With rev-vdW-DF2, we obtain for O2(ads) on C2H5-precovered Ru(10-15) with a C2H5 areal density of 5.9 × 10^14 cm⁻² (in-plane cell area 1.35 nm²) (remark: this method missed its lab check on clean surfaces; it may split as it lands; an adsorbed state may be short-lived; the layer has a lower arrangement that the search missed; the search may have missed a lower arrangement of the layer) an E_ads − E_ads(clean surface), positive if weaker of 0.73 eV. With RPBE//rev-vdW-DF2, we obtain for Cp adsorbed on Mo(110) precovered with 11.4 O per nm² (in-plane cell area 1.75 nm²) (remark: the same calculation in rev-vdW-DF2 missed its lab check on clean surfaces; the layer has a lower arrangement that the search missed; the clean surface's cell may differ in width) an E_ads − E_ads(clean surface), positive if weaker of 1.15 eV.